[HISS] hydrogen interstitial (H_i) in a-InGaZnO4 quenched at a rate of 270 K/ps, 168-atom sample no. 8, Fermi level at the conduction band minimum, against ½H2 (remark: a learned potential made the glass; not checked against measurements; includes a lasting rearrangement of the glass): formation energy at the most stable site (charge -1, as a hydroxyl beside two trapped electrons) = -0.57 eV
[HSE06 (relaxed in HSE06)] interstitial H in amorphous In-Ga-Zn oxide (In:Ga:Zn = 2:3:1), mean over samples, Fermi level at the conduction band minimum, against ½H2 (remark: a learned potential made the glass; not checked against measurements): formation energy at the most stable site (charge +1) = -1.00 eV, formation energy at the most stable site (charge -1, counting only the hydride at -1) = 0.54 eV
[r2SCAN] hydrogen interstitial defect in amorphous In-Ga-Zn oxide of metal composition In:Ga:Zn = 2:1:2, 161-atom sample no. 7, Fermi level at the conduction band minimum, against ½H2 (remark: a learned potential made the glass; not checked against measurements; the trap may ionise in a larger cell; includes a lasting rearrangement of the glass): formation energy at the most stable site (charge -1, as a hydroxyl beside two trapped electrons) = -0.06 eV
[DD-PBE0] interstitial hydrogen in amorphous In2O3, 180-atom sample no. 3, Fermi level at the conduction band minimum, against ½H2 (remark: a learned potential made the glass; not checked against measurements): formation energy at the most stable site (charge +1) = -1.48 eV, formation energy at the most stable site (charge -1, counting only the hydride at -1) = 1.00 eV
[HSE06] interstitial H in amorphous In-Ga-Zn oxide (In:Ga:Zn = 1:1:2), 162-atom sample no. 7, Fermi level at the conduction band minimum, against ½H2 (remark: a learned potential made the glass; not checked against measurements; corrected for the glass's own relaxation): formation energy at the most stable site (charge +1) = -0.95 eV
[DD-PBE0] oxygen vacancy in 5:1:3 amorphous In-Ga-Zn oxide (In:Ga:Zn cation ratio), mean over samples, Fermi level at the conduction band minimum, against ½O2 (remark: a learned potential made the glass; not checked against measurements): formation energy at the most stable site (charge +2) = 2.08 eV, formation energy at the most stable site (charge 0) = 2.43 eV
[HSE06 (relaxed in HSE06)] hydrogen interstitial defect in a-In-Zn-O, In/Zn = 2/1, 168-atom sample no. 6, Fermi level at the conduction band minimum, against ½H2 (remark: a learned potential made the glass; not checked against measurements): formation energy at the most stable site (charge +1) = -1.23 eV, formation energy at the most stable site (charge -1, counting only the hydride at -1) = 1.13 eV
[r2SCAN] hydrogen interstitial defect in amorphous In-Ga-Zn oxide of metal composition In:Ga:Zn = 3:1:2, 168-atom sample no. 5, Fermi level at the conduction band minimum, against ½H2 (remark: a learned potential made the glass; not checked against measurements; the trap may ionise in a larger cell): formation energy at the most stable site (charge -1, as a hydroxyl beside two trapped electrons) = 0.51 eV
[HISS] hydrogen interstitial defect in a-In-Ga-O, In/Ga = 2/1, 180-atom sample no. 3, Fermi level at the conduction band minimum, against ½H2 (remark: a learned potential made the glass; not checked against measurements): formation energy at the most stable site (charge +1) = -1.15 eV, formation energy at the most stable site (charge -1, counting only the hydride at -1) = 0.63 eV
[r2SCAN] hydrogen interstitial defect in amorphous In-Ga-Zn oxide of metal composition In:Ga:Zn = 4:1:1, 174-atom sample no. 4, Fermi level at the conduction band minimum, against ½H2 (remark: a learned potential made the glass; not checked against measurements): formation energy at the most stable site (charge +1) = -1.66 eV, formation energy at the most stable site (charge -1, counting only the hydride at -1) = 0.94 eV
[DD-PBE0] oxygen vacancy in 1:3:6 amorphous In-Ga-Zn oxide (In:Ga:Zn cation ratio), 154-atom sample no. 2, Fermi level at the conduction band minimum, against ½O2 (remark: a learned potential made the glass; not checked against measurements; corrected for the glass's own relaxation): formation energy at the most stable site (charge +2) = 3.16 eV
[DD-PBE0] hydrogen interstitial defect in amorphous In-Ga-Zn oxide of metal composition In:Ga:Zn = 3:1:1, 168-atom sample no. 4, Fermi level at the conduction band minimum, against ½H2 (remark: a learned potential made the glass; not checked against measurements): formation energy at the most stable site (charge +1) = -0.77 eV, formation energy at the most stable site (charge -1, counting only the hydride at -1) = 0.62 eV
[HISS] an O vacancy in amorphous In-Zn oxide (In:Zn = 1:1), mean over samples, Fermi level at the conduction band minimum, against ½O2 (remark: a learned potential made the glass; not checked against measurements): formation energy at the most stable site (charge +2) = 2.41 eV, formation energy at the most stable site (charge 0) = 2.54 eV
[DD-PBE0] O-vacancy defect in an a-In-Zn-O film composition of In:Zn = 5:1 (atomic), 174-atom sample no. 1, Fermi level at the conduction band minimum, against ½O2 (remark: a learned potential made the glass; not checked against measurements): formation energy at the most stable site (charge +2) = 1.71 eV, formation energy at the most stable site (charge 0) = 1.99 eV
[r2SCAN] hydrogen interstitial defect in a-In-Ga-O, In/Ga = 1/1, 180-atom sample no. 4, Fermi level at the conduction band minimum, against ½H2 (remark: a learned potential made the glass; not checked against measurements): formation energy at the most stable site (charge +1) = -1.35 eV, formation energy at the most stable site (charge -1, counting only the hydride at -1) = 0.65 eV
[HSE06] hydrogen interstitial defect in amorphous In-Ga-Zn oxide of metal composition In:Ga:Zn = 10:1:1, 177-atom sample no. 3, Fermi level at the conduction band minimum, against ½H2 (remark: a learned potential made the glass; not checked against measurements): formation energy at the most stable site (charge +1) = -1.64 eV, formation energy at the most stable site (charge -1, counting only the hydride at -1) = 0.87 eV, formation energy at the most stable site (charge -1, as a hydroxyl beside two trapped electrons) = 0.69 eV
[DD-PBE0] interstitial hydrogen in amorphous Ga2O3, 180-atom sample no. 2, Fermi level at the conduction band minimum, against ½H2 (remark: a learned potential made the glass; not checked against measurements): formation energy at the most stable site (charge +1) = 0.50 eV, formation energy at the most stable site (charge -1, counting only the hydride at -1) = -0.78 eV
[DD-PBE0] hydrogen interstitial defect in amorphous In-Ga-Zn oxide of metal composition In:Ga:Zn = 1:4:1, 174-atom sample no. 6, Fermi level at the conduction band minimum, against ½H2 (remark: a learned potential made the glass; not checked against measurements): formation energy at the most stable site (charge +1) = -0.22 eV, formation energy at the most stable site (charge -1, counting only the hydride at -1) = -0.44 eV
[HSE06] oxygen vacancy in 1:3:2 amorphous In-Ga-Zn oxide (In:Ga:Zn cation ratio), 168-atom sample no. 1, Fermi level at the conduction band minimum, against ½O2 (remark: a learned potential made the glass; not checked against measurements; corrected for the glass's own relaxation): formation energy at the most stable site (charge +2) = 2.60 eV
[HSE06 (relaxed in HSE06)] O-vacancy defect in an a-Ga-Zn-O film composition of Ga:Zn = 1:2 (atomic), 156-atom sample no. 4, Fermi level at the conduction band minimum, against ½O2 (remark: a learned potential made the glass; not checked against measurements): formation energy at the most stable site (charge +2) = 2.96 eV, formation energy at the most stable site (charge 0) = 2.83 eV
[DD-PBE0] hydrogen interstitial defect in amorphous In-Ga-Zn oxide of metal composition In:Ga:Zn = 2:2:1, 168-atom sample no. 4, Fermi level at the conduction band minimum, against ½H2 (remark: a learned potential made the glass; not checked against measurements; includes a lasting rearrangement of the glass): formation energy at the most stable site (charge -1, as a hydroxyl beside two trapped electrons) = -1.12 eV
[DD-PBE0] oxygen vacancy in 3:2:1 amorphous In-Ga-Zn oxide (In:Ga:Zn cation ratio), mean over samples, Fermi level at the conduction band minimum, against ½O2 (remark: a learned potential made the glass; not checked against measurements): formation energy at the most stable site (charge +2) = 2.68 eV, formation energy at the most stable site (charge 0) = 2.35 eV
[HSE06 (relaxed in HSE06)] hydrogen interstitial defect in a-In-Ga-O, In/Ga = 3/1, 180-atom sample no. 5, Fermi level at the conduction band minimum, against ½H2 (remark: a learned potential made the glass; not checked against measurements): formation energy at the most stable site (charge +1) = -1.42 eV, formation energy at the most stable site (charge -1, counting only the hydride at -1) = 1.04 eV, formation energy at the most stable site (charge -1, as a hydroxyl beside two trapped electrons) = 0.16 eV
[HSE06 (relaxed in HSE06)] oxygen vacancy in 2:1:1 amorphous In-Ga-Zn oxide (In:Ga:Zn cation ratio), 171-atom sample no. 5, Fermi level at the conduction band minimum, against ½O2 (remark: a learned potential made the glass; not checked against measurements): formation energy at the most stable site (charge 0) = 1.78 eV